DFT results

* tetragonal Ti5TaSb2 (space group P-4m2), neutral Ti-on-Sb antisite defect, supercell size: 32 atoms, reference: pure elements: HSE06 (remark: doubtful: it includes the strain energy of another functional's geometry) formation energy 1.38 eV
* Li6CuB4O10 (space group P1), neutral O vacancy (site 4 of 10), 42-atom cell, from the pure elements: r2SCAN (remark: doubtful: it includes the strain energy of another functional's geometry) formation energy 5.37 eV
* tetragonal La2Mn3ZnGe4 (space group P-4m2), neutral La vacancy, supercell size: 30 atoms, reference: pure elements: PET-OMat-S (machine-learned potential) formation energy 3.79 eV
* monoclinic MgCdZnO3 (space group C2/m), neutral Cd-on-Zn antisite defect, supercell size: 36 atoms, reference: pure elements: HSE06 formation energy 1.17 eV
* InGa2Al3Sb6 (space group Pm), neutral Ga-on-Al antisite (site 3 of 3), 48-atom cell, from the pure elements: MACE-MPA-0+D3(BJ) (machine-learned potential) formation energy -0.07 eV
* tetragonal Sr2SnGe2 (space group P4/mbm), neutral Ge vacancy, supercell size: 30 atoms, reference: pure elements: optB88-vdW (remark: doubtful: it includes the strain energy of another functional's geometry) formation energy 0.77 eV
* tetragonal TiAg2Al9 (space group P4/mmm), neutral Al vacancy (site 2 of 4), supercell size: 48 atoms, reference: pure elements: PBEsol formation energy 0.48 eV
* trigonal TiSi2NbC4 (space group P3m1), neutral Nb-on-Ti antisite defect, supercell size: 32 atoms, reference: pure elements: HSE06 (remark: doubtful: it includes the strain energy of another functional's geometry) formation energy 1.05 eV
* Zr4GaAl (space group P4/mcc), neutral Zr-on-Al antisite, 24-atom cell, from the pure elements: PBEsol formation energy 1.51 eV
* rhombohedral Na3HgF6 (space group R3), neutral Na vacancy (site 1 of 3), supercell size: 30 atoms, reference: pure elements: MACE-MPA-0 (machine-learned potential) formation energy 5.64 eV
* triclinic ScSb5Se3Te6 (space group P1), neutral Sc-on-Sb antisite defect (site 2 of 5), supercell size: 30 atoms, reference: pure elements: r²SCAN+D3(BJ) formation energy -3.60 eV
* monoclinic HfZrTiPd2Ni2As4 (space group Pm), neutral As vacancy (7-fold site), supercell size: 44 atoms, reference: pure elements: AM05 (remark: doubtful: it includes the strain energy of another functional's geometry) formation energy 3.45 eV